DFT-r2SCAN predicts that a substitutional Ge impurity at the Zr site neighboring a substitutional Sc impurity at the Zr site (Ge_{Zr}–Sc_{Zr}) in monoclinic zirconia (charge -1, atom: Ge with 6 O at 1.86 to 2.23 Å, part of the defect) has a net Bader charge on Ge in the ground state of 2.47 e.